rev-vdW-DF2 gives the reaction NH3* → NH2* + H* on Rh(111) precovered with 7.9 NH per nm² (1.01 nm² cell) (remark: this method missed its lab check on clean surfaces' barriers; the layer rearranges into a higher form than its reference, and a lower one may exist; it binds differently on the clean surface) a change in transition-state energy from the clean surface, with both energies relative to the gas of 0.68 eV.

r²SCAN+rVV10 on r²SCAN geometries predicts that a single Ru impurity atom in amorphous BN with sp² bonding (charge -1, Fermi level at mid-gap, mean over cells' lowest sites) (remark: not checked against measurements; the glass is a bond-switching model; the glass settled further in some cells) has a solution energy with bulk ruthenium as the reference state of 2.75 eV and a formation energy with μ_Ru set to the energy of an isolated Ru atom of -3.92 eV.

DFT-r2SCAN gives one additional Cl atom incorporated in an amorphous WN matrix (in one cell, at the most stable site, with nearby atoms W 2.43, W 2.58, N 2.79 Å away, without zero-point energy) (remark: not checked against measurements; a most stable site has a host atom moved to another place, and a lower one may have been missed; a learned potential made the glass) a solution energy E_s per dissolved atom at the energetically preferred site, from Cl2 gas of -0.49 eV.

r²SCAN+rVV10 predicts that a surface Ru atom (bonded to O and 9 Ru, and to 2 C of the adsorbate; 0.9 Å below the adsorbate-free surface's top heavy atom) beside reacted RuCpEt(CO)2 (split into C7H5O2Ru (on Ru) and C2H5 (on Ru)) on (0001) face of ruthenium with 25% of its hcp hollows filled by oxygen in a 2×2 superstructure (coverage 0.99 per nm²) (remark: other products may be lower) has an interatomic distance between bonded Ru and O atoms of 2.06 Å, a smallest bond length d(Ru–Ru) of 2.65 Å, a maximum Ru–Ru bond length of 2.82 Å, a minimum substrate–adsorbate bond length d(Ru–C) of 2.16 Å and a maximum bond length r_max(Ru–C_ads) of 2.17 Å.

r²SCAN+rVV10//rev-vdW-DF2 gives the reaction Mo(N(CH3)2)* → Mo(CH3NCH2)* + H* on Mo/N-terminated β-Mo2N(001) (remark: this method puts whole depositions too far uphill) a ΔE_r (each adsorbed species calculated separately) of -0.18 eV.

ωB97M-V//ωB97X-D3(BJ) gives the gas-phase dissociative electron attachment e⁻ + VOF → VO⁻ + F (remark: not checked against measurements) a thermodynamic threshold (T = 0 K) of 4.64 eV.

transition-state theory on optB88-vdW//r²SCAN+rVV10 predicts that the reaction C3H9Si* + H2 → C3H10Si + H* at a full inhibitor layer of (dimethylamino)trimethylsilane (bound by SiMe3(NMe2) + H* → SiC3H9* + C2H7N; 2.5 per nm²) on amorphous HfO2 with 6.7×10¹⁴ OH/cm² (1.19 nm² cell, gas at 10 Pa) (remark: r2SCAN+rVV10 missed its lab check on layers' densities and losses; one patch of a glass that a learned potential made; with estimated vibrations) has a log10 of the surface reaction rate constant relative to the adsorbed state, k in s⁻¹, T = 250 °C of -14.0.

r²SCAN+rVV10 predicts that H-capped Si0.5Ge0.5(100)-(2×1) (one H per dimer atom) after uptake of 0.8 HF per nm² (1.23 nm² cell) (remark: a rebuilt layer, which a real surface needn't reach; one random arrangement of the alloy) has a Bader charge state (average net charge) of newly added H attached to 1 Ge of -0.32 e and a mean H-Ge bond length for added H bonded to 1 Ge of 1.537 Å.